We ran r2SCAN+rVV10 on the band of the bend of OH bonded to Ge (one mode per cell) at the reacting site before the step Ge-O-H* + Hf(NMe2)4 → Ge-O-Hf(NMe2)3* + HNMe2 (earlier: GeCl4 binds at O-H and loses Cl as HCl, then H2O replaces the grafted group's Cl with OH, releasing HCl (three times)) on Q³ α-cristobalite SiO2(101) surface (4.9 SiOH nm⁻²) (cell covering 1.6 square nanometres) (remark: not checked against measurements) and found that its out-of-plane IR intensity per cell is 4.3 km/mol.